DFT results

TaNbW2Co6Ni6 in Imm2, No. 44
functional: SG4
remark: doubtful: it includes the strain energy of another functional's geometry
mixing energy relative to TaWCo3Ni3 and NbWCo3Ni3 in the Amm2 structure: -0.028 meV/atom